Calculated properties

Task: estimate the DFT-PBEsol result for TiAgZnCd in P4mm.
Answer: bulk modulus 109 GPa

Task: estimate the DFT-HSE06 result for Cd2CuZnO4 in P-42m.
Answer: bulk modulus 95 GPa

Task: estimate the MACE-MPA-0 (machine-learned potential) result for Ti2Ru3Ga in P4/mmm.
Answer: bulk modulus 221 GPa

Q: What does DFT-PBEsol give for ordered Mg0.5Zn0.5KH3 in Fm-3m?
A: The bulk modulus is 42 GPa.

Q: What does PET-OMAD-S (machine-learned potential) give for BaPbHf2O6 in Imm2?
A: The bulk modulus is 141 GPa.

Task: estimate the DFT-r2SCAN result for MgTaNi2 in Fm-3m.
Answer: bulk modulus 170 GPa

Q: What does DFT-PBEsol give for RbMgSb in P4/nmm?
A: The bulk modulus is 22 GPa.

Q: What does DFT-PBEsol give for BaSc2HfO6 in R3?
A: The bulk modulus is 147 GPa.